Relaxed structures from a DFT study of interstitial O near the interface of Al2O3 on Ga-terminated GaAs(001)

They can include metastable forms and reference structures, such as a clean host or a free molecule. Learned potentials proposed many of the starting structures, and made any amorphous part.

A periodic cell (Al56As48Ga56H2O96, charge -2), relaxed in r2SCAN:
258
Lattice="11.3358 0 0 0 11.3358 0 -0.0466 0.1965 31.2178" pbc="T T T"
Ga 8.292 2.9 0.242
O 1.778 4.199 0.177
Ga 8.659 8.719 0.172
Ga 5.916 5.55 0.313
Ga 2.675 8.927 0.343
Ga 0.169 11.279 0.349
Ga 2.837 2.993 0.963
As 9.92 4.35 1.472
As 1.303 7.191 1.467
As 7.039 7.354 1.512
As 4.281 10.274 1.585
As 9.897 10.095 1.736
As 6.977 1.582 1.799
As 1.364 1.388 1.946
As 4.407 4.487 1.93
Ga 8.467 5.791 2.893
Ga 5.505 8.714 2.949
Ga 11.263 2.998 3.049
Ga 2.721 5.876 3.021
Ga 11.327 8.567 3.032
Ga 8.412 0.085 3.126
Ga 2.878 11.336 3.213
Ga 5.705 3.008 3.308
As 9.86 7.173 4.44
As 9.824 1.583 4.493
As 1.376 4.387 4.483
As 4.176 7.259 4.468
As 6.984 9.998 4.504
As 4.219 1.539 4.602
As 7.141 4.475 4.56
As 1.352 9.983 4.551
Ga 11.262 0.124 5.877
Ga 2.775 2.971 5.938
Ga 5.601 5.838 5.881
Ga 11.281 5.79 5.888
Ga 2.784 8.612 5.947
Ga 8.448 8.591 5.877
Ga 5.64 0.117 5.962
Ga 8.475 2.989 5.955
As 1.345 1.525 7.34
As 4.215 4.396 7.334
As 7.022 7.21 7.349
As 9.864 10.029 7.312
As 7.052 1.557 7.366
As 9.893 4.381 7.369
As 1.359 7.194 7.355
As 4.2 10.035 7.369
Ga 8.472 0.112 8.737
Ga 2.795 5.794 8.75
Ga 2.77 0.108 8.762
Ga 11.278 2.937 8.765
Ga 5.609 2.964 8.759
Ga 8.438 5.777 8.756
Ga 5.617 8.625 8.773
Ga 11.282 8.63 8.753
As 1.379 4.359 10.142
As 4.2 1.524 10.174
As 9.868 1.505 10.201
As 7.029 4.36 10.209
As 4.188 7.219 10.201
As 9.849 7.209 10.168
As 1.366 10.027 10.219
As 7.057 10.047 10.164
Ga 11.302 5.786 11.528
Ga 5.641 0.106 11.576
Ga 11.293 0.115 11.641
Ga 2.758 2.933 11.556
Ga 8.416 2.885 11.616
Ga 5.614 5.809 11.603
Ga 8.441 8.626 11.594
Ga 2.781 8.613 11.667
As 9.91 4.33 12.915
As 4.155 4.359 12.942
As 1.387 1.551 13.046
As 1.331 7.141 13.04
As 6.994 7.271 13.035
As 9.881 9.992 13.046
As 4.264 10.055 13.037
As 6.999 1.472 13.093
Ga 8.495 5.773 14.227
Ga 2.89 0.177 14.43
Ga 5.493 2.957 14.392
Ga 11.285 2.994 14.434
Ga 2.781 5.712 14.432
Ga 11.31 8.598 14.489
Ga 8.434 11.324 14.492
Ga 5.551 8.618 14.585
As 7.002 4.451 15.559
As 9.877 1.498 15.797
As 9.837 7.051 15.817
As 1.589 9.975 15.771
As 4.003 7.199 15.882
As 4.123 1.659 15.989
As 1.369 4.319 15.956
As 7.088 9.957 16.087
Ga 8.221 2.899 16.879
Ga 0.225 0.188 16.969
Ga 5.615 5.814 17.023
Ga 5.809 0.397 17.223
Ga 0.162 5.974 17.317
Ga 8.202 8.01 17.345
Ga 2.377 2.721 17.617
Ga 2.643 8.586 17.688
O 6.996 1.78 17.868
O 6.66 7.144 17.943
O 0.906 7.672 17.904
H 5.019 4.734 17.991
O 1.29 1.226 18.188
O 8.699 3.7 18.443
O 11.168 10.391 18.415
O 4.309 8.391 18.627
O 4.775 11.232 18.68
Al 11.101 8.687 18.814
O 11.247 5.078 18.914
O 9.426 7.979 18.858
O 2.815 3.884 19.02
O 2.319 9.964 19.223
Al 7.532 2.418 19.494
Al 5.799 7.601 19.534
Al 1.115 11.275 19.56
Al 10.018 3.87 19.672
Al 4.03 9.731 19.8
Al 5.189 0.778 20.112
O 6.378 3.762 20.069
Al 4.383 4.036 20.101
Al 1.37 4.744 20.131
O 4.906 6.024 20.183
O 6.905 0.746 20.297
O 9.13 2.288 20.286
O 0.335 3.157 20.334
O 1.891 6.576 20.301
O 7.32 6.897 20.399
O 6.07 9.296 20.397
Al 8.866 7.662 20.581
O -0.013 8.583 20.587
O 4.339 2.223 20.692
O 9.026 4.908 20.844
Al 7.208 5.186 20.813
O 10.886 11.26 20.759
O 1.848 0.874 20.991
Al 3.477 6.645 21.073
O 8.731 9.348 21.088
O 3.869 8.398 21.154
Al 7.319 10.478 21.187
O 4.259 11.006 21.175
Al 9.727 1.108 21.342
O 3.111 4.644 21.315
Al 0.571 7.057 21.418
O 0.286 5.276 21.631
Al 10.394 9.782 21.588
Al 0.893 2.201 21.662
Al 3.373 1.184 21.838
O 9.877 7.12 22.04
O 8.547 0.222 22.201
Al 5.026 9.218 22.279
Al 9.974 5.24 22.389
O 6.728 5.186 22.521
O 10.76 1.833 22.598
O 2.176 2.712 22.804
O 6.458 10.293 22.814
O 3.552 6.526 22.947
O 1.044 7.654 23.025
Al 3.024 4.461 23.088
O 6.031 7.828 23.074
O 6.659 2.106 23.243
O 9.012 3.828 23.273
O 10.75 9.671 23.314
Al 5.383 6.128 23.424
O 3.989 0.846 23.463
Al 7.217 3.785 23.52
O 3.708 9.373 23.587
Al 7.628 0.314 23.738
O 4.649 4.339 23.728
Al 10.628 7.592 23.839
Al 2.632 7.89 23.829
Al 9.822 2.435 23.984
O 10.618 5.796 24.013
Al 7.13 8.815 24.134
O 1.484 0.651 24.238
Al 5.333 1.633 24.29
Al 3.079 10.866 24.445
O 1.985 4.424 24.544
O 8.238 10.162 24.549
Al 0.382 10.636 24.47
Al 1.523 2.555 24.599
O 8.777 7.794 24.671
O 8.761 1.344 24.796
O 11.136 3.057 24.942
O 1.758 9.649 25.018
O 6.397 0.465 25.163
O 6.886 4.231 25.156
O 5.284 6.265 25.162
Al 10.85 4.78 25.401
O 2.307 7.157 25.488
Al 9.472 9.376 25.507
O 4.718 2.601 25.597
Al 5.102 4.421 25.631
O 11.009 8.145 25.574
O 6.095 8.938 25.653
O 10.615 10.756 25.822
O 3.967 11.338 25.917
Al 2.198 5.431 26.036
O 2.004 2.258 26.336
O 9.386 5.14 26.323
Al 1.317 8.434 26.257
Al 7.794 1.089 26.381
Al 5.862 7.317 26.408
Al 5.63 10.512 26.418
Al 8.972 7.091 26.515
Al 3.674 1.655 26.599
O 3.664 4.797 26.659
O 0.59 5.202 26.728
Al 7.62 4.567 26.779
O 7.362 6.533 26.83
O 7.877 2.713 26.99
O 8.888 8.905 27.093
O 6.8 11.37 27.517
O 5.926 4.577 27.565
O 4.609 7.221 27.631
Al 10.551 11.081 27.556
Al 0.811 2.308 27.726
O 9.106 0.685 27.787
O 2.039 8.977 27.794
O 10.618 3.157 27.944
O 4.758 9.826 27.878
O 0.701 0.556 28.022
O 9.922 6.902 28.022
Al 10.282 5.133 28.116
O 4.204 1.49 28.226
Al 4.372 5.516 28.247
Al 8.968 2.595 28.398
Al 3.692 8.48 28.422
O 10.981 9.694 28.533
O 8.462 4.428 28.612
Al 9.627 8.533 28.787
O 2.761 5.623 28.906
O 1.81 2.907 29.047
Al 1.353 10.287 29.006
Al 4.627 11.167 28.958
Al 7.689 11.418 29.164
Al 6.684 4.416 29.327
O 2.874 11.252 29.44
Al 2.985 1.704 29.511
O -0.044 5.288 29.612
O 6.074 2.863 29.739
Al 1.632 4.649 29.714
O 5.435 5.673 29.744
O 8.41 9.807 29.695
O 8.494 1.797 29.946
O 6.018 11.435 30.014
O 3.545 8.578 30.106
H 10.903 0.973 30.386
O 9.792 7.745 30.5
O 1.108 10.054 30.792
Ga 5.638 1.687 30.997
O 3.773 2.034 31.009
O 7.375 4.704 31.033
Ga 10.854 6.283 31.169

A periodic cell (Al56As48Ga56H2O96), relaxed in r2SCAN:
258
Lattice="11.3358 0 0 0 11.3358 0 -0.0466 0.1965 31.2178" pbc="T T T"
Ga 2.599 8.781 0.129
Ga 8.114 2.813 0.224
Ga 5.769 5.749 0.159
Ga 8.679 8.778 0.154
Ga 0.145 11.237 0.281
O 2.124 4.201 0.441
Ga 5.303 0.498 0.451
Ga 2.953 2.727 1.055
As 9.809 4.317 1.329
As 1.174 7.277 1.481
As 7.107 7.377 1.452
As 4.093 10.063 1.623
As 9.905 10.1 1.741
As 7.033 1.403 1.826
As 1.312 1.298 1.909
O 4.332 3.336 2.17
As 4.677 5.158 2.172
Ga 8.404 5.745 2.862
Ga 11.212 2.982 2.965
Ga 2.568 5.968 2.954
Ga 5.607 8.647 2.992
Ga 11.202 8.555 3.083
Ga 8.48 0.035 3.207
Ga 2.741 11.264 3.277
Ga 5.656 2.641 3.366
As 1.353 4.357 4.394
As 6.997 4.374 4.44
As 9.797 7.08 4.443
As 9.842 1.589 4.502
As 4.102 7.303 4.467
As 7 9.966 4.538
As 1.269 9.902 4.602
As 4.136 1.345 4.701
Ga 5.537 5.81 5.827
Ga 11.237 0.112 5.915
Ga 2.725 2.936 5.923
Ga 8.409 2.984 5.916
Ga 11.269 5.731 5.878
Ga 8.421 8.511 5.911
Ga 2.76 8.608 6.016
Ga 5.626 11.341 6.059
As 9.854 4.341 7.342
As 4.18 4.36 7.296
As 1.329 7.143 7.35
As 6.974 7.137 7.336
As 9.833 9.988 7.307
As 1.321 1.504 7.353
As 7.039 1.523 7.357
As 4.17 9.981 7.45
Ga 8.447 0.073 8.746
Ga 5.585 2.936 8.746
Ga 2.749 0.1 8.803
Ga 11.233 2.907 8.769
Ga 2.767 5.746 8.75
Ga 8.416 5.738 8.755
Ga 5.597 8.549 8.808
Ga 11.259 8.594 8.757
As 1.344 4.326 10.137
As 4.186 1.514 10.182
As 9.841 1.47 10.2
As 7.005 4.327 10.199
As 4.157 7.161 10.212
As 9.821 7.18 10.163
As 1.34 9.996 10.218
As 7.034 10.006 10.162
Ga 11.281 5.765 11.532
Ga 5.626 0.08 11.579
Ga 11.273 0.088 11.648
Ga 2.735 2.919 11.564
Ga 8.392 2.858 11.615
Ga 5.598 5.773 11.616
Ga 8.424 8.599 11.603
Ga 2.761 8.583 11.67
As 9.885 4.309 12.908
As 1.368 1.53 13.043
As 4.135 4.338 12.952
As 1.313 7.121 13.041
As 6.975 7.247 13.037
As 4.245 10.03 13.031
As 9.864 9.97 13.047
As 6.982 1.45 13.091
Ga 8.48 5.755 14.231
Ga 2.877 0.16 14.425
Ga 5.481 2.938 14.395
Ga 11.267 2.981 14.429
Ga 2.766 5.7 14.44
Ga 11.299 8.586 14.493
Ga 8.423 11.311 14.491
Ga 5.537 8.604 14.589
As 6.987 4.436 15.565
As 9.866 1.487 15.793
As 9.828 7.037 15.814
As 1.577 9.969 15.772
As 1.351 4.31 15.949
As 3.995 7.184 15.893
As 4.115 1.639 15.984
As 7.077 9.951 16.082
Ga 8.219 2.893 16.881
Ga 0.223 0.196 16.97
Ga 5.618 5.811 17.036
Ga 5.81 0.397 17.223
Ga 0.161 5.978 17.313
Ga 8.207 8.017 17.335
Ga 2.382 2.721 17.596
Ga 2.652 8.579 17.676
O 6.991 1.782 17.882
O 6.668 7.149 17.944
O 0.904 7.681 17.895
H 5.034 4.742 18.032
O 1.29 1.24 18.187
O 8.71 3.693 18.447
O 11.169 10.413 18.424
O 4.322 8.402 18.639
O 4.79 11.233 18.694
Al 11.105 8.705 18.799
O 11.258 5.087 18.918
O 9.429 8.007 18.852
O 2.832 3.882 18.996
O 2.321 9.984 19.221
Al 7.552 2.434 19.496
Al 5.825 7.622 19.531
Al 1.125 11.298 19.556
Al 10.033 3.879 19.673
Al 4.023 9.753 19.789
Al 5.219 0.789 20.112
O 6.396 3.779 20.079
Al 4.396 4.043 20.073
Al 1.392 4.752 20.112
O 4.933 6.054 20.202
O 6.932 0.758 20.314
O 9.14 2.314 20.312
O 0.351 3.171 20.344
O 1.9 6.597 20.269
O 7.348 6.918 20.398
O 6.087 9.309 20.438
Al 8.889 7.694 20.576
O -0.013 8.598 20.576
O 4.362 2.231 20.7
Al 7.234 5.207 20.802
O 10.911 11.291 20.77
O 9.05 4.92 20.855
O 1.872 0.888 21.011
Al 3.484 6.688 21.031
O 8.754 9.376 21.107
O 3.85 8.44 21.16
Al 7.35 10.508 21.202
O 4.295 11.015 21.192
O 3.098 4.651 21.271
Al 9.752 1.135 21.357
Al 0.592 7.078 21.393
O 0.321 5.299 21.643
Al 10.422 9.808 21.584
Al 0.918 2.221 21.669
Al 3.406 1.18 21.837
O 9.892 7.141 22.048
O 8.578 0.253 22.228
Al 5.048 9.272 22.242
Al 10.004 5.272 22.388
O 6.752 5.215 22.521
O 10.788 1.858 22.62
O 2.171 2.749 22.834
O 6.496 10.324 22.842
O 3.563 6.547 22.904
Al 2.991 4.473 23.028
O 1.063 7.693 22.996
O 6.055 7.87 23.045
O 6.676 2.126 23.248
O 9.027 3.875 23.311
Al 5.397 6.194 23.342
O 10.772 9.707 23.315
O 4.003 0.857 23.483
Al 7.233 3.802 23.491
O 4.634 4.363 23.636
O 3.751 9.404 23.591
Al 7.67 0.351 23.76
Al 10.65 7.628 23.816
Al 2.663 7.929 23.761
Al 9.869 2.488 23.994
O 10.665 5.83 24.022
Al 7.164 8.863 24.093
O 1.515 0.703 24.324
Al 5.352 1.647 24.29
Al 0.399 10.677 24.472
Al 3.116 10.874 24.473
Al 1.551 2.577 24.65
O 2.078 4.432 24.585
O 8.268 10.203 24.585
O 8.784 7.814 24.673
O 8.797 1.41 24.818
O 11.176 3.118 24.963
O 1.777 9.678 24.991
O 6.797 4.2 25.145
O 5.28 6.287 25.106
O 6.442 0.534 25.201
Al 4.987 4.454 25.42
Al 10.892 4.833 25.415
O 2.346 7.175 25.418
Al 9.493 9.382 25.525
O 4.658 2.644 25.562
O 11.024 8.166 25.558
O 6.135 8.974 25.617
O 10.636 10.776 25.836
Al 2.281 5.486 26
O 4.009 11.351 25.973
Al 1.345 8.434 26.194
O 9.404 5.16 26.324
Al 7.903 1.206 26.413
O 2.037 2.322 26.43
Al 5.83 7.38 26.357
Al 5.763 10.555 26.419
Al 8.98 7.08 26.52
Al 3.675 1.657 26.597
Al 7.633 4.584 26.653
O 3.769 4.908 26.738
O 0.666 5.285 26.749
O 7.33 6.506 26.803
O 8.041 2.849 27.027
O 8.868 8.872 27.1
O 6.875 0.191 27.549
O 4.562 7.28 27.61
Al 10.628 11.146 27.555
O 2.05 8.923 27.722
O 9.228 0.81 27.798
O 6.157 4.496 27.835
Al 0.971 2.29 27.916
O 5.013 9.847 27.891
O 9.999 6.91 28.016
O 0.815 0.538 28.074
O 10.795 3.208 28.06
Al 10.54 5.19 28.159
O 4.255 1.628 28.252
Al 4.705 5.588 28.272
Al 9.115 2.675 28.44
Al 3.73 8.691 28.468
O 11 9.715 28.484
Al 9.662 8.566 28.752
O 8.8 4.536 28.854
Al 1.415 10.267 28.91
Al 4.663 11.278 28.883
O 1.919 2.932 29.235
Al 7.689 11.499 29.206
Al 7.121 4.943 29.284
O 3.123 10.641 29.288
Al 3.699 2.819 29.43
O 3.656 4.637 29.391
O 0.347 5.45 29.631
O 5.94 6.249 29.579
O 8.444 9.902 29.704
O 8.274 1.891 29.858
Al 1.872 4.599 29.982
O 5.998 11.496 30.03
O 3.392 8.025 30.054
H 10.775 0.961 30.388
O 9.774 7.765 30.455
O 1.115 10.073 30.698
O 6.836 4.288 30.886
O 4.095 2.106 30.984
Ga 10.869 6.356 31.155

A periodic cell (Al56As48Ga56H2O96), relaxed in r2SCAN:
258
Lattice="11.3358 0 0 0 11.3358 0 -0.0466 0.1965 31.2178" pbc="T T T"
Ga 8.078 2.805 0.242
Ga 5.729 5.688 0.174
Ga 8.632 8.696 0.159
Ga 2.548 8.831 0.221
O 1.72 4.063 0.258
Ga 0.103 11.256 0.306
Ga 5.25 0.447 0.502
Ga 2.807 2.813 1
As 9.779 4.29 1.371
As 1.145 7.241 1.463
As 7.057 7.262 1.507
As 4.063 4.724 1.603
As 4.088 10.03 1.707
As 9.854 10.075 1.731
As 6.956 1.458 1.858
As 1.286 1.292 1.959
O 5.369 4.489 2.759
Ga 8.435 5.699 2.947
Ga 11.184 2.968 3.006
Ga 2.547 5.952 3
Ga 5.598 8.587 3.019
Ga 11.23 8.58 3.079
Ga 8.43 0.051 3.195
Ga 2.786 11.322 3.31
Ga 5.889 2.895 3.497
As 1.316 4.357 4.435
As 4.172 7.163 4.448
As 9.856 1.532 4.531
As 9.836 7.117 4.457
As 6.992 9.952 4.535
As 4.204 1.506 4.608
As 1.337 9.895 4.601
As 7.294 4.392 4.728
Ga 11.282 0.075 5.926
Ga 2.743 2.953 5.93
Ga 11.272 5.746 5.916
Ga 5.626 5.752 5.893
Ga 8.44 8.526 5.922
Ga 5.624 0.069 5.992
Ga 2.815 8.53 5.972
Ga 8.583 2.903 6.097
As 4.202 4.35 7.328
As 9.859 9.982 7.326
As 1.355 1.496 7.354
As 7.055 1.495 7.392
As 1.364 7.142 7.364
As 7.009 7.157 7.37
As 4.2 9.984 7.383
As 9.952 4.35 7.452
Ga 2.778 0.073 8.78
Ga 8.472 0.058 8.773
Ga 5.605 2.922 8.77
Ga 11.32 2.898 8.831
Ga 8.44 5.74 8.79
Ga 2.801 5.752 8.771
Ga 5.624 8.586 8.8
Ga 11.288 8.591 8.77
As 4.206 1.487 10.185
As 9.871 1.468 10.213
As 1.407 4.329 10.182
As 7.022 4.323 10.215
As 4.188 7.184 10.21
As 9.854 7.179 10.182
As 1.368 9.996 10.223
As 7.06 10.003 10.188
Ga 11.309 5.759 11.547
Ga 5.648 0.075 11.594
Ga 2.779 2.9 11.586
Ga 8.416 2.854 11.624
Ga 5.617 5.781 11.617
Ga 8.45 8.592 11.618
Ga 11.297 0.083 11.656
Ga 2.783 8.584 11.676
As 9.903 4.307 12.915
As 4.165 4.338 12.959
As 1.335 7.122 13.049
As 6.994 7.244 13.045
As 4.264 10.027 13.041
As 7.001 1.45 13.099
As 1.388 1.525 13.052
As 9.885 9.968 13.056
Ga 8.495 5.751 14.236
Ga 2.894 0.156 14.432
Ga 5.502 2.939 14.402
Ga 11.282 2.978 14.431
Ga 2.782 5.692 14.44
Ga -0.021 8.581 14.498
Ga 8.438 11.307 14.494
Ga 5.551 8.599 14.595
As 7.002 4.436 15.572
As 9.876 1.486 15.793
As 9.836 7.038 15.816
As 1.588 9.966 15.773
As 1.359 4.311 15.949
As 4.006 7.178 15.892
As 4.125 1.642 15.983
As 7.088 9.949 16.084
Ga 8.229 2.888 16.88
Ga 0.227 0.19 16.963
Ga 5.625 5.806 17.037
Ga 5.815 0.394 17.217
Ga 0.163 5.976 17.312
Ga 8.209 8.015 17.335
Ga 2.381 2.719 17.592
Ga 2.649 8.576 17.668
O 6.995 1.778 17.877
O 6.668 7.15 17.943
O 0.904 7.68 17.893
H 5.039 4.738 18.034
O 1.288 1.238 18.18
O 8.705 3.697 18.445
O 11.163 10.411 18.418
O 4.315 8.397 18.635
O 4.785 11.23 18.683
Al 11.106 8.703 18.801
O 11.252 5.088 18.917
O 9.429 8.005 18.853
O 2.823 3.886 18.987
O 2.313 9.984 19.21
Al 7.542 2.436 19.49
Al 5.819 7.623 19.527
Al 1.115 11.294 19.547
Al 10.027 3.878 19.668
Al 4.014 9.754 19.776
Al 5.207 0.791 20.1
O 6.387 3.782 20.07
Al 4.384 4.049 20.064
Al 1.383 4.754 20.112
O 4.919 6.065 20.208
O 6.919 0.759 20.31
O 9.127 2.315 20.308
O 0.337 3.171 20.339
O 1.878 6.604 20.268
O 7.341 6.916 20.393
O 6.071 9.31 20.428
Al 8.881 7.692 20.572
O -0.019 8.604 20.579
O 4.35 2.235 20.683
Al 7.233 5.204 20.793
O 10.895 11.289 20.764
O 9.046 4.919 20.85
O 1.855 0.885 20.995
Al 3.463 6.702 21.023
O 8.736 9.372 21.105
O 3.824 8.453 21.154
Al 7.331 10.505 21.193
O 4.281 11.019 21.178
Al 9.735 1.132 21.349
O 3.078 4.658 21.255
Al 0.574 7.078 21.399
O 0.313 5.295 21.648
Al 10.405 9.808 21.581
Al 0.896 2.21 21.659
Al 3.386 1.189 21.816
O 9.888 7.14 22.041
O 8.564 0.248 22.221
Al 5.014 9.285 22.235
Al 9.993 5.266 22.384
O 6.754 5.211 22.51
O 10.768 1.849 22.617
O 2.163 2.745 22.806
O 6.466 10.334 22.834
O 3.538 6.555 22.897
Al 2.97 4.486 23.012
O 1.047 7.691 23.008
O 6.03 7.877 23.02
O 6.669 2.11 23.247
O 9.019 3.858 23.303
Al 5.384 6.189 23.305
O 10.747 9.699 23.316
O 3.981 0.854 23.456
Al 7.227 3.796 23.486
O 4.62 4.371 23.599
O 3.718 9.411 23.598
Al 7.654 0.354 23.749
Al 10.643 7.627 23.818
Al 2.645 7.923 23.777
Al 9.839 2.462 23.997
O 10.632 5.83 24.02
Al 7.132 8.867 24.072
O 1.483 0.7 24.276
Al 5.331 1.626 24.266
O 2.021 4.448 24.542
Al 0.368 10.682 24.467
Al 3.071 10.9 24.456
Al 1.534 2.579 24.605
O 8.238 10.196 24.561
O 8.765 7.815 24.67
O 8.754 1.403 24.836
O 11.153 3.092 24.958
O 1.75 9.703 25.013
O 6.803 4.21 25.132
O 5.285 6.284 25.06
O 6.415 0.507 25.206
Al 4.991 4.457 25.388
Al 10.861 4.811 25.395
O 4.67 2.653 25.509
O 2.314 7.192 25.453
Al 9.47 9.389 25.499
O 11.008 8.179 25.564
O 6.101 8.965 25.605
O 10.594 10.788 25.82
O 3.978 11.399 25.94
Al 2.236 5.471 25.992
Al 1.324 8.471 26.22
O 9.379 5.137 26.321
Al 5.833 7.345 26.319
Al 7.784 1.166 26.417
O 2.024 2.315 26.369
Al 5.641 10.53 26.365
Al 8.949 7.101 26.492
Al 3.698 1.738 26.601
O 3.739 4.87 26.638
Al 7.592 4.574 26.677
O 0.623 5.243 26.73
O 7.321 6.509 26.793
O 7.929 2.8 27.03
O 8.855 8.913 27.089
O 4.56 7.244 27.534
Al 10.524 11.1 27.549
O 6.664 0.174 27.613
O 2.074 9.025 27.745
O 9.063 0.698 27.805
Al 0.858 2.309 27.767
O 6.052 4.521 27.777
O 4.832 9.838 27.848
O 0.689 0.565 28.01
O 10.673 3.175 27.988
O 9.941 6.923 27.984
Al 10.409 5.184 28.099
O 4.35 1.693 28.216
Al 4.525 5.55 28.226
Al 9.009 2.673 28.432
Al 3.732 8.548 28.381
O 10.991 9.708 28.502
O 8.65 4.528 28.764
Al 9.637 8.556 28.756
Al 4.836 11.325 28.758
Al 1.411 10.366 28.9
O 1.856 2.841 29.117
O 3.131 5.324 29.196
Al 7.68 11.475 29.223
Al 6.972 4.906 29.254
O 3.019 11.291 29.264
Al 3.133 1.718 29.526
O 0.131 5.371 29.573
O 5.788 6.186 29.593
O 8.408 9.857 29.712
Al 1.736 4.575 29.803
O 8.25 1.878 29.87
O 3.488 8.454 30.062
O 5.997 11.454 30.088
H 10.761 0.981 30.396
O 9.745 7.725 30.452
O 1.164 10.167 30.685
O 6.816 4.287 30.89
O 3.908 1.933 31.07
Ga 10.823 6.264 31.128
